DFT results

r2SCAN meta-GGA gives hexagonal Ga(IO3)3 (gallium iodate) (P6_3) a highest piezoelectric coupling k² for thickness-longitudinal vibration of 40.6 %, a highest longitudinal piezoelectric charge constant of 38.0 pC/N, a maximum longitudinal piezoelectric stress coefficient of 1.39 C/m², a largest thin-film transverse piezoelectric coefficient e31,f of 0.18 C/m², a maximum piezoelectric voltage constant g33 of 376.9 mV m/N and a maximum piezoelectric energy-harvesting FOM (e31,f)²/(ε_0ε_r) of 0.3 GPa.

r2SCAN meta-GGA predicts that monoclinic ordered Sc0.25Ga0.75N (Cm) has a highest piezoelectric coupling k² for thickness-longitudinal vibration of 3.4 %, a highest longitudinal piezoelectric charge constant of 5.7 pC/N, a maximum longitudinal piezoelectric stress coefficient of 1.02 C/m², a largest thin-film transverse piezoelectric coefficient e31,f of 0.92 C/m², a maximum piezoelectric voltage constant g33 of 50.4 mV m/N and a maximum piezoelectric energy-harvesting FOM (e31,f)²/(ε_0ε_r) of 7.8 GPa.

r2SCAN+U, with HSE06's ε∞ predicts that rhombohedral MoV3O6 (R3) has a highest piezoelectric coupling k² for thickness-longitudinal vibration of 0.6 %, a maximum piezoelectric voltage constant g33 of 12.0 mV m/N, a maximum piezoelectric energy-harvesting FOM (e31,f)²/(ε_0ε_r) of 0.1 GPa and a highest piezoelectric coupling k² for thickness-shear vibration of 0.5 %.

r2SCAN meta-GGA gives orthorhombic AlCdAsSe (Pca2_1) a highest piezoelectric coupling k² for thickness-longitudinal vibration of 0.1 %, a highest longitudinal piezoelectric charge constant of 2.0 pC/N, a maximum longitudinal piezoelectric stress coefficient of 0.12 C/m², a largest thin-film transverse piezoelectric coefficient e31,f of 0.17 C/m², a maximum piezoelectric voltage constant g33 of 21.4 mV m/N and a maximum piezoelectric energy-harvesting FOM (e31,f)²/(ε_0ε_r) of 0.3 GPa.

r2SCAN, with HSE06's ε∞ gives tetragonal MnLi2SiS4 (I-4) a highest piezoelectric coupling k² for thickness-longitudinal vibration of 0.9 %, a maximum piezoelectric voltage constant g33 of 69.8 mV m/N, a maximum piezoelectric energy-harvesting FOM (e31,f)²/(ε_0ε_r) of 0.9 GPa and a highest piezoelectric coupling k² for thickness-shear vibration of 2.5 %.

r2SCAN meta-GGA gives MgZn3O4 (Cm) a highest piezoelectric coupling k² for thickness-longitudinal vibration of 10.7 %, a highest longitudinal piezoelectric charge constant of 13.4 pC/N, a maximum longitudinal piezoelectric stress coefficient of 1.36 C/m², a largest thin-film transverse piezoelectric coefficient e31,f of 1.37 C/m², a maximum piezoelectric voltage constant g33 of 131.2 mV m/N and a maximum piezoelectric energy-harvesting FOM (e31,f)²/(ε_0ε_r) of 22.0 GPa.

r2SCAN meta-GGA predicts that tetragonal AlInZnS4 (I-4) has a highest piezoelectric coupling k² for thickness-longitudinal vibration of 1.13 %, a highest longitudinal piezoelectric charge constant of 4.1 pC/N, a maximum longitudinal piezoelectric stress coefficient of 0.28 C/m², a largest thin-film transverse piezoelectric coefficient e31,f of 0.26 C/m², a maximum piezoelectric voltage constant g33 of 53.9 mV m/N and a maximum piezoelectric energy-harvesting FOM (e31,f)²/(ε_0ε_r) of 1.0 GPa.

r2SCAN meta-GGA gives tetragonal BeCd3Se4 (I-42m) a highest piezoelectric coupling k² for thickness-longitudinal vibration of 0.3 %, a highest longitudinal piezoelectric charge constant of 2.7 pC/N, a maximum longitudinal piezoelectric stress coefficient of 0.16 C/m², a largest thin-film transverse piezoelectric coefficient e31,f of 0.15 C/m², a maximum piezoelectric voltage constant g33 of 30.4 mV m/N and a maximum piezoelectric energy-harvesting FOM (e31,f)²/(ε_0ε_r) of 0.3 GPa.

r2SCAN meta-GGA predicts that rhombohedral AlAgSiO4 (R3c) has a highest piezoelectric coupling k² for thickness-longitudinal vibration of 2.5 %, a highest longitudinal piezoelectric charge constant of 4.4 pC/N, a maximum longitudinal piezoelectric stress coefficient of 0.34 C/m², a largest thin-film transverse piezoelectric coefficient e31,f of 0.24 C/m², a maximum piezoelectric voltage constant g33 of 104.4 mV m/N and a maximum piezoelectric energy-harvesting FOM (e31,f)²/(ε_0ε_r) of 1.6 GPa.

r2SCAN meta-GGA predicts that monoclinic ordered Sr1.5Ca0.5NCl (Cm) has a highest piezoelectric coupling k² for thickness-longitudinal vibration of 0.2 %, a highest longitudinal piezoelectric charge constant of 1.9 pC/N, a maximum longitudinal piezoelectric stress coefficient of 0.14 C/m², a largest thin-film transverse piezoelectric coefficient e31,f of 0.13 C/m², a maximum piezoelectric voltage constant g33 of 14.8 mV m/N and a maximum piezoelectric energy-harvesting FOM (e31,f)²/(ε_0ε_r) of 0.1 GPa.

r2SCAN meta-GGA predicts that Na2CdSiO4 (I-42m) has a highest piezoelectric coupling k² for thickness-longitudinal vibration of 5.8 %, a highest longitudinal piezoelectric charge constant of 9.4 pC/N, a maximum longitudinal piezoelectric stress coefficient of 0.65 C/m², a largest thin-film transverse piezoelectric coefficient e31,f of 0.70 C/m², a maximum piezoelectric voltage constant g33 of 157.6 mV m/N and a maximum piezoelectric energy-harvesting FOM (e31,f)²/(ε_0ε_r) of 9.0 GPa.

r2SCAN meta-GGA gives orthorhombic AlSm3S6 (Cmc2_1) a highest piezoelectric coupling k² for thickness-longitudinal vibration of 0.1 %, a highest longitudinal piezoelectric charge constant of 1.5 pC/N, a maximum longitudinal piezoelectric stress coefficient of 0.08 C/m², a largest thin-film transverse piezoelectric coefficient e31,f of 0.18 C/m², a maximum piezoelectric voltage constant g33 of 12.8 mV m/N and a maximum piezoelectric energy-harvesting FOM (e31,f)²/(ε_0ε_r) of 0.3 GPa.

r2SCAN meta-GGA predicts that orthorhombic Bi2ZnB2O7 (bismuth zinc oxyborate) (Pba2) has a highest piezoelectric coupling k² for thickness-longitudinal vibration of 1.6 %, a highest longitudinal piezoelectric charge constant of 4.6 pC/N, a maximum longitudinal piezoelectric stress coefficient of 0.63 C/m², a largest thin-film transverse piezoelectric coefficient e31,f of 0.43 C/m², a maximum piezoelectric voltage constant g33 of 32.6 mV m/N and a maximum piezoelectric energy-harvesting FOM (e31,f)²/(ε_0ε_r) of 1.5 GPa.

r2SCAN meta-GGA gives orthorhombic Zn2MgS3 (Cmc2_1) a highest piezoelectric coupling k² for thickness-longitudinal vibration of 1.3 %, a highest longitudinal piezoelectric charge constant of 4.5 pC/N, a maximum longitudinal piezoelectric stress coefficient of 0.34 C/m², a largest thin-film transverse piezoelectric coefficient e31,f of 0.32 C/m², a maximum piezoelectric voltage constant g33 of 60.9 mV m/N and a maximum piezoelectric energy-harvesting FOM (e31,f)²/(ε_0ε_r) of 1.4 GPa.

r2SCAN+rVV10 predicts that cubic ordered Mg0.75Cd0.25Te (P-43m) has a highest piezoelectric coupling k² for thickness-longitudinal vibration of 0.5 %, a highest longitudinal piezoelectric charge constant of 4.2 pC/N, a maximum longitudinal piezoelectric stress coefficient of 0.16 C/m², a largest thin-film transverse piezoelectric coefficient e31,f of 0.14 C/m², a maximum piezoelectric voltage constant g33 of 58.6 mV m/N and a maximum piezoelectric energy-harvesting FOM (e31,f)²/(ε_0ε_r) of 0.3 GPa.

r2SCAN meta-GGA predicts that monoclinic Ga2Te3 (gallium(III) telluride) (Cc) has a highest piezoelectric coupling k² for thickness-longitudinal vibration of 0.4 %, a highest longitudinal piezoelectric charge constant of 3.1 pC/N, a maximum longitudinal piezoelectric stress coefficient of 0.15 C/m², a largest thin-film transverse piezoelectric coefficient e31,f of 0.14 C/m², a maximum piezoelectric voltage constant g33 of 29.3 mV m/N and a maximum piezoelectric energy-harvesting FOM (e31,f)²/(ε_0ε_r) of 0.2 GPa.

r2SCAN meta-GGA predicts that BaZnGeSe4 (Ama2) has a highest piezoelectric coupling k² for thickness-longitudinal vibration of 0.415 %, a highest longitudinal piezoelectric charge constant of 3.9 pC/N, a maximum longitudinal piezoelectric stress coefficient of 0.12 C/m², a largest thin-film transverse piezoelectric coefficient e31,f of 0.10 C/m², a maximum piezoelectric voltage constant g33 of 50.8 mV m/N and a maximum piezoelectric energy-harvesting FOM (e31,f)²/(ε_0ε_r) of 0.1 GPa.

r2SCAN+rVV10, with HSE06's ε∞ gives tetragonal MnMg4S5 (I-4) a highest piezoelectric coupling k² for thickness-longitudinal vibration of 2.1 %, a maximum piezoelectric voltage constant g33 of 97.8 mV m/N, a maximum piezoelectric energy-harvesting FOM (e31,f)²/(ε_0ε_r) of 1.8 GPa and a highest piezoelectric coupling k² for thickness-shear vibration of 5.1 %.

r2SCAN meta-GGA gives tetragonal Ga2ZnGeN4 (I-42m) a highest piezoelectric coupling k² for thickness-longitudinal vibration of 0.5 %, a highest longitudinal piezoelectric charge constant of 1.4 pC/N, a maximum longitudinal piezoelectric stress coefficient of 0.43 C/m², a largest thin-film transverse piezoelectric coefficient e31,f of 0.38 C/m², a maximum piezoelectric voltage constant g33 of 15.5 mV m/N and a maximum piezoelectric energy-harvesting FOM (e31,f)²/(ε_0ε_r) of 1.6 GPa.

a symmetry test for piezoelectricity predicts that Ca3FeRhO6 (R-3c) has a highest piezoelectric coupling k² for thickness-longitudinal vibration of 0.0 %, a highest longitudinal piezoelectric charge constant of 0.0 pC/N, an absolute c-axis piezoelectric strain coefficient d33 of 0.0 pC/N, a maximum longitudinal piezoelectric stress coefficient of 0.00 C/m², a largest thin-film transverse piezoelectric coefficient e31,f of 0.00 C/m² and a maximum piezoelectric voltage constant g33 of 0.0 mV m/N.

r2SCAN+U, with HSE06's ε∞ predicts that Li2Ni3AlO6 (C2) has a highest piezoelectric coupling k² for thickness-longitudinal vibration of 0.3 %, a maximum piezoelectric voltage constant g33 of 12.3 mV m/N, a maximum piezoelectric energy-harvesting FOM (e31,f)²/(ε_0ε_r) of 1.2 GPa and a highest piezoelectric coupling k² for thickness-shear vibration of 0.5 %.

r2SCAN meta-GGA predicts that rhombohedral AlAgGeO4 (R3c) has a highest piezoelectric coupling k² for thickness-longitudinal vibration of 3.9 %, a highest longitudinal piezoelectric charge constant of 5.8 pC/N, a maximum longitudinal piezoelectric stress coefficient of 0.43 C/m², a largest thin-film transverse piezoelectric coefficient e31,f of 0.29 C/m², a maximum piezoelectric voltage constant g33 of 128.9 mV m/N and a maximum piezoelectric energy-harvesting FOM (e31,f)²/(ε_0ε_r) of 2.3 GPa.

r2SCAN+U, with HSE06's ε∞ gives Co-åkermanite (CoCa2Si2O7) a highest piezoelectric coupling k² for thickness-longitudinal vibration of 0.0 %, a maximum piezoelectric voltage constant g33 of 23.5 mV m/N, a maximum piezoelectric energy-harvesting FOM (e31,f)²/(ε_0ε_r) of 0.5 GPa and a highest piezoelectric coupling k² for thickness-shear vibration of 1.0 %.

r2SCAN+rVV10 predicts that hexagonal GaLuO3 (P6_3cm) has a highest piezoelectric coupling k² for thickness-longitudinal vibration of 0.0 %, a highest longitudinal piezoelectric charge constant of 0.361 pC/N, a maximum longitudinal piezoelectric stress coefficient of 0.10 C/m², a largest thin-film transverse piezoelectric coefficient e31,f of 0.11 C/m², a maximum piezoelectric voltage constant g33 of 3.5 mV m/N and a maximum piezoelectric energy-harvesting FOM (e31,f)²/(ε_0ε_r) of 0.1 GPa.